Computed values

CaMgP2Pt2 (space group Pmc21, orthorhombic)
functional: r2SCAN
mean Bader charge (Ca): 1.44 e
mean Bader charge (Mg): 1.67 e
mean Bader charge (Pt): -0.88 e
mean Bader charge (P): -0.67 e

Cs3Np3PbS8 (space group R-3m, rhombohedral)
functional: r2SCAN+rVV10
mean Bader charge (Cs): 0.81 e
mean Bader charge (Pb): 1.02 e
mean Bader charge (Np): 2.00 e
mean Bader charge (S): -1.18 e